Computed values

r2SCAN+rVV10 predicts that the reaction Sn-O-H* + LaCp3 → Sn-O-La(C5H5)2* + CpH (next cycle's ligand exchange; following O-H* + SnCl4 → O-SnCl3* + HCl and then O-SnCl3* + H2O → O-SnCl2(OH)* + HCl and then O-SnCl2(OH)* + H2O → O-SnCl(OH)2* + HCl and then O-SnCl(OH)2* + H2O → O-Sn(OH)3* + HCl; the grafted Sn is bonded to one O and one OH of the surface) on α-cristobalite SiO₂(101) with a single-silanol density of 4.9 nm⁻² (computational cell spanning 1.63 nm^2) (remark: the starting surface has a lower form) has a ZPE(TS) − ZPE(adsorbed reactants) of -0.13 eV, a ΔZPE‡ relative to the separated reactants of -0.10 eV, a ZPE correction to the pre-reaction adsorption energy of 0.03 eV and a change in zero-point energy from isolated reactants to isolated products of -0.02 eV.
r2SCAN+rVV10 gives the etch step Br2(g) → Br (on a further Si) + Br (on the site's own Si), with the surface's Si-Si parted, and Si-H formed (the first reaction of Br2 near the Si-H end group's bond of (*Si)(*SiH)2SiH) on (110)-oriented silicon in which every top surface atom carries one H atom (lateral cell size: 1.25 nm²) a change in zero-point energy from the adsorbed reactant to the transition state of -0.04 eV, a ZPE correction to ETS (referenced to the separated reactants) of -0.04 eV, a zero-point energy correction to the adsorption energy prior to reaction of 0 eV and a zero-point energy correction to the reaction energy relative to the separated reactants of -0.01 eV.
r2SCAN+rVV10 gives the reaction O-AlEt2* + H2O → O-AlEt(OH)* + C2H6 (co-reactant's ligand exchange; following O-H* + AlEt3 → O-AlEt2* + C2H6; the grafted Al is bonded to one O and one OH of the surface) on hydroxylated monoclinic HfO2(-111), with 2.3 terminal OH and 2.3 bridging OH per nm² (1.31 nm² cell) a ZPE(TS) − ZPE(adsorbed reactants) of -0.09 eV, a ΔZPE‡ relative to the separated reactants of 0.02 eV, a ZPE correction to the pre-reaction adsorption energy of 0.11 eV and a change in zero-point energy from isolated reactants to isolated products of 0.10 eV.
r2SCAN+rVV10 predicts that the etch step (*Ge)Si(OH)3 + H2O(g) → *GeH + Si(OH)4(g) (H2O breaking the last Si-Ge back bond) on (111)-oriented germanium in which every top surface atom carries one H atom (lateral cell size: 1.25 nm²) has a change in zero-point energy from the adsorbed reactant to the transition state of -0.01 eV, a ZPE correction to ETS (referenced to the separated reactants) of 0.10 eV, a zero-point energy correction to the adsorption energy prior to reaction of 0.11 eV and a zero-point contribution to ΔE_rxn from separated reactants to separated products of 0.00 eV.
r2SCAN+rVV10 predicts that the reaction O-H* + AsCl3 → O-AsCl2* + HCl (first ligand exchange) on hydroxylated α-Al₂O₃(0001) surface bearing 15.3 bridging OH per nm² (computational cell spanning 1.37 nm^2) has a ZPE(TS) − ZPE(adsorbed reactants) of -0.03 eV, a ΔZPE‡ relative to the separated reactants of -0.02 eV, a ZPE correction to the pre-reaction adsorption energy of 0.01 eV and a change in zero-point energy from isolated reactants to isolated products of -0.13 eV.
r2SCAN+rVV10 gives the etch step *GaCl + Cl2(g) → *GaCl-Cl + Cl (on 1 N), where Cl is shared with Ga (Cl2 splitting its Cl-Cl bond; once the site has reacted with 1 Cl2) on (10-10)-oriented GaN with a clean surface (in-plane supercell area: 0.99 nm2) (remark: the saddle covers only a later part of the step) a change in activation energy on including zero-point energy, with the barrier taken from the path's initial configuration of -0.01 eV and a ZPE(TS) − ZPE(separated reactants) of 0.02 eV.
r2SCAN+rVV10 gives the ligand transfer F* + SiCl4 → Cl* + SiFCl3, which hands Cl to a top Li atom (originally bonded to 5 F) on LiF(100) surface (in-plane supercell area: 1.18 nm2) (remark: the saddle covers only a later part of the step) a ZPVE correction to the activation barrier from the adsorbed state of 0.02 eV and a ZPE(TS) − ZPE(separated reactants) of 0.03 eV.
r2SCAN+rVV10 predicts that the reaction Mg(C5H5)2(g) + H* → MgC5H5* + C5H6(g) (exchange with a surface group; the molecule's C atom bonds to the surface group's H atom, and the rest of the molecule stays on the surface) at a surface N atom on H-terminated AlN(000-1) (0.75 ML H coverage, 1.00 nm² surface cell) (remark: crowded by its periodic images) has a difference in zero-point energy between the transition state and the adsorbed state of -0.13 eV and a zero-point correction to ETS, with the separated reactants as the zero of energy of -0.15 eV.
r2SCAN+rVV10 predicts that the ligand transfer O* + SO2Cl2 → O-SO2Cl* + Cl*, which hands Cl to a top W atom (originally bonded to 5 O) on clean monoclinic WO₃(001) surface (in-plane supercell area: 1.08 nm2) has a ZPVE correction to the activation barrier from the adsorbed state of -0.03 eV, a ZPE(TS) − ZPE(separated reactants) of 0.00 eV, a ZPE correction to the adsorption energy before reaction of 0.03 eV and a ZPE correction to the reaction energy (separated reactants → product) of 0.07 eV.
r2SCAN+rVV10 predicts that the etch step *TaO + *F → TaOF(g) (the Ta is an adatom, and takes F from the terrace) on Ta(110) with 0.8 F/nm² on the terrace (in-plane supercell area: 1.23 nm2) has a zero-point vibrational energy correction to the activation barrier of 0.00 eV and a ΔZPE of reaction with the products at infinite separation of -0.02 eV.
r2SCAN+rVV10 gives the reaction Si3H8(g) → SiH(SiH3)2* + H* (dissociative adsorption; SiH(SiH3)2 goes to the Ge atom and H to the Sn atom) at the two atoms of one dimer (bare Ge and bare Sn) on otherwise H-saturated Ge(001)(2×1) (2.56 nm² simulation cell) a difference in zero-point energy between the transition state and the adsorbed state of -0.05 eV, a zero-point correction to ETS, with the separated reactants as the zero of energy of -0.04 eV, a ZPE correction to the adsorption energy of the unreacted adsorbed state of 0.01 eV and a ZPE correction to the reaction energy, separated reactants → product of 0.02 eV.
r2SCAN+rVV10 gives the ligand transfer F* + SiBr4 → Br* + SiFBr3, which hands Br to a top Al atom (originally bonded to 5 F) on five-coordinate site of α-AlF₃(01-12) (in-plane supercell area: 1.92 nm2) a ZPVE correction to the activation barrier from the adsorbed state of 0.00 eV, a ZPE(TS) − ZPE(separated reactants) of 0.02 eV and a ZPE correction to the adsorption energy before reaction of 0.02 eV.